Calculated properties

| formula | symmetry | system | method | remark | result |
|---|---|---|---|---|---|
| ZrIn2Al | I4/mmm | on the lattice of ZrIn2Ga | r2SCAN | - | N(E) within ~0.2 eV of EF 0.299 states/eV per atom; Fermi velocity averaged over the Fermi surface 7.186 10⁵ m/s; ħω_p (directional average) 4.753 eV; ωp (basal plane) 4.898 eV; ħω_p,c 4.451 eV; directionally averaged resistivity–mean free path product 18.06 10⁻¹⁶ Ω m² |
| orthorhombic ZrTa2C | No. 65 | under biaxial strain of -1% in the (001) plane | HSE06 | - | N(E) within ~0.2 eV of EF 0.448 states/eV per atom; Fermi velocity averaged over the Fermi surface 4.598 10⁵ m/s; total energy per atom referenced to zero strain 4.807 meV atom⁻¹; average in-plane stress (tensile positive) -4.865 GPa |
| orthorhombic CaLaNi2Si4 | No. 38 | at a pressure of 6 GPa | r²SCAN+rVV10 | - | N(E) within ~0.2 eV of EF 0.384 states/eV per atom |
| hexagonal Ti3Ir2NiAl3 | No. 189 | under biaxial strain of +1.5% in the (0001) plane | r2SCAN | - | N(E) within ~0.2 eV of EF 0.281 states/eV per atom; total energy per atom referenced to zero strain 7.008 meV atom⁻¹; average in-plane stress (tensile positive) 4.912 GPa |
| tetragonal PdPt3Zn4 | No. 123 | - | r²SCAN+D3(BJ)-ATM+SOC | - | N(E) within ~0.2 eV of EF 0.193 states/eV per atom |
| tetragonal Rh2PdAl | No. 123 | - | MS2 | - | N(E) within ~0.2 eV of EF 0.678 states/eV per atom; Fermi velocity averaged over the Fermi surface 4.746 10⁵ m/s |
| tetragonal AgTi4 | No. 139 | applied [100]–[001] shear of +1.5% | r²SCAN-L | - | N(E) within ~0.2 eV of EF 1.297 states/eV per atom; total energy per atom referenced to zero strain 0.765 meV atom⁻¹; tangential stress 1.015 GPa |
| CsCl-type RhMg | No. 221 | - | SCAN | doubtful: the average over energy may be far from the value at the Fermi level itself, and can even change the other way | N(E) within ~0.2 eV of EF 0.516 states/eV per atom |